formula; space group; functional; result
K2Tl4O7; P-31m, no. 162; r2SCAN; "mean Bader charge on potassium atoms 0.87 e; mean Bader charge on thallium atoms 1.52 e; mean Bader charge on oxygen atoms -1.11 e"
La4NiRh3; Pmm2; r2SCAN; "n(Rh 4d) per atom summed over filled states 8.4; occupied Rh 4d band center relative to the Fermi level -2.32 eV"
TiGaSb; P4/nmm; r2SCAN; g(E_F) 0.71 per eV per atom
Ge2VO6; P21/c, no. 14; r2SCAN+U; "electron effective mass along b 2.6 m₀; effective mass of electrons along the crystallographic c axis 5.0 m₀; m_e* (⊥ bc) 11 m₀"